Calculated properties

| Formula | Symmetry | Method | Calculated smallest direct gap [eV] |
|---|---|---|---|
| triclinic HgGaBr4 | P-1 | GW (G₀W₀@PBE) | 4.258 |